{"compound": "a free-standing (100) film of 6 cation layers cut from non-polar orthorhombic (Pbcn) ZrO2", "system": "indexed on a 5.0 × 5.6 × 5.2 Å cell, with 1 × (O replaced by NH) on each face per 29 Å² cell", "method": "HSE06 on r2SCAN+rVV10 geometries", "remark": "not checked against measurements; the Pbcn crystal isn't quite a minimum; it may have no barrier to the lower form; sensitive to the arrangement of H; only metastable; the k-mesh can miss a band edge", "electron affinity (EA) based on the bulk conduction band edge, averaged over the top and bottom surfaces [eV]": 1.22}
{"compound": "free-standing rutile (P42/mnm) SnO2(110) slab with 2 cation layers", "system": "bare", "method": "one-shot HSE06 on r2SCAN+rVV10 orbitals and geometries", "remark": "not checked against measurements; the k-mesh can miss a band edge", "electron affinity (EA) based on the bulk conduction band edge, averaged over the top and bottom surfaces [eV]": 6.33}
{"compound": "unsupported (001) nanosheet comprising 8 cationic layers of t-Hf0.5Zr0.5O2 (P42/nmc)", "system": "indexed on a 3.6 × 3.6 × 5.2 Å cell, Hf and Zr in alternate planes, with 2 × (O replaced by 2 F) on each face per 26 Å² cell", "method": "r2SCAN+rVV10", "remark": "not checked against measurements; it may have no barrier to the lower form; only metastable; the k-mesh can miss a band edge", "electron affinity χ referenced to the bulk CBM on the side with the higher vacuum level [eV]": 3.99, "χ (bulk CBM, lower-E_vac side) [eV]": 3.95}